Computed values

Crystal; Space group; Case; Functional; Remark; Result
rhombohedral Al4Ir2RhTi; R-3m, no. 166; -; DFT-PBEsol; not the ground state; average volume per atom 13.8 Å^3/atom
orthorhombic AgSe2Y; P212121, no. 19; (001) surface plane, film thickness 13.6 Å; DFT-r2SCAN; -; ionisation energy 6.10 eV
tetragonal Ca2CuRh3Sb4; P-4m2, no. 115; neutral interstitial hydrogen (H_i), 30-atom supercell; DFT-r2SCAN; -; density of states within about 0.4 eV of the Fermi energy 0.482 states/eV per atom
tetragonal Ge5Si7; P-4m2, no. 115; tin substituting for silicon (Sn_Si) (site 1 of 4), 1 out of 28; DFT-r2SCAN; -; "cell length a 3.929 Å; unit-cell parameter c 16.62 Å; average bond length at the dopant site (4 nearest neighbors) 2.565 Å; ΔV/V (per-atom volumes) 1.244 %"
orthorhombic Cd2F5K; Immm, no. 71; (100) surface plane, film thickness 8.7 Å; DFT-PBEsol; -; E_vac − E_CBM 3.60 eV
monoclinic S2SnSr; P21/m, no. 11; (001) surface plane, film thickness 11.8 Å; optB86b-vdW; -; theoretical lowest direct bandgap 0.708 eV
cubic GeO8Sr6; Fm-3m, no. 225; -; MACE-MPA-0 (machine-learned potential); -; incompressibility 87 GPa
monoclinic AlGa5P6Si6; Cm, no. 8; -; DFT (LDA); doubtful: it includes the strain energy of another functional's geometry; E_mix (ref. AlSiP and GaSiP, both R3m) -2.622 meV atom⁻¹
Pd9PtAl4; P1; close pair; DFT-r2SCAN; -; shortest Pt–Pt distance 2.745 Å
orthorhombic Nb7Ta5; Cmmm, no. 65; neutral niobium antisite on the tantalum site (Nb_Ta) (site 2 of 3), 24-atom supercell; DFT (LDA); -; density of states within about 0.4 eV of the Fermi energy 1.396 states/eV per atom
YAlO3; Pnma; As substituting for Al, 1 in 8; AM05; doubtful: it includes the strain energy of another functional's geometry; substitution energy E_sub 6.80 eV
tetragonal Hf2Ni4Sb4Zr; I-42m, no. 121; neutral nickel-site vacancy (V_Ni), vs. pure elements, 33 atoms/cell; DFT-r2SCAN; -; ΔEf 1.34 eV
hexagonal germanium dioxide; -; (10-11) surface plane, film thickness 3.4 Å; DFT-HSE06; -; ionisation energy 7.86 eV
Ag9Cu3Sn4; Pm; Pb substituting for Sn (site 4 of 4), 1 in 8; WC; doubtful; density of states within about 0.4 eV of the Fermi energy 0.289 states/eV per atom
hexagonal AgGe2La2Pd; P-6m2, no. 187; -; DFT-r2SCAN; -; average volume per atom 23.8 Å^3/atom
tetragonal Ca2Mg5Y; I4/mmm, no. 139; neutral interstitial hydrogen (H_i), vs. pure elements, 32 atoms/cell; DFT-PBEsol; -; ΔEf -0.60 eV